DFT results

SnPd3La4 [Pmm2] was studied in r2SCAN meta-GGA, where its mean Bader basin volume (La) equals 24.5 Å³, its mean Bader basin volume (Pd) equals 29.1 Å³ and its mean Bader basin volume (Sn) equals 34.1 Å³.
PuU2Rb3S6 [C2/m] was studied in r²SCAN+rVV10, where its mean Bader basin volume (Rb) equals 27.6 Å³, its mean Bader basin volume (U) equals 21.5 Å³, its mean Bader basin volume (Pu) equals 21.4 Å³ and its mean Bader basin volume (S) equals 32.2 Å³.
Within r2SCAN meta-GGA, AlMgBa2 [Cmcm] is found to have a mean Bader basin volume (Ba) of 34.5 Å³, a mean Bader basin volume (Mg) of 23.3 Å³ and a mean Bader basin volume (Al) of 55.5 Å³.
Within r2SCAN meta-GGA, Th2Ni17-type Co17Lu2 is found to have a mean Bader basin volume (Lu) of 13.6 Å³ and a mean Bader basin volume (Co) of 12.1 Å³.
Within r2SCAN meta-GGA, Ti4SiP [P4/mcc] is found to have a mean Bader basin volume (Ti) of 12.8 Å³, a mean Bader basin volume (Si) of 19.8 Å³ and a mean Bader basin volume (P) of 18.6 Å³.
Ir3Ti2Zr3 [P63/mcm] was studied in r2SCAN meta-GGA, where its mean Bader basin volume (Zr) equals 15.5 Å³, its mean Bader basin volume (Ti) equals 9.9 Å³ and its mean Bader basin volume (Ir) equals 25.4 Å³.
Within r²SCAN+rVV10, In6I3BrCl2 [C2/m] is found to have a mean Bader basin volume (In) of 29.2 Å³, a mean Bader basin volume (I) of 45.9 Å³, a mean Bader basin volume (Br) of 35.3 Å³ and a mean Bader basin volume (Cl) of 30.3 Å³.
NH6B11O18 [C2/c] was studied in r²SCAN+rVV10, where its mean Bader basin volume (N) equals 15.2 Å³, its mean Bader basin volume (H) equals 2.4 Å³, its mean Bader basin volume (B) equals 1.5 Å³ and its mean Bader basin volume (O) equals 16.5 Å³.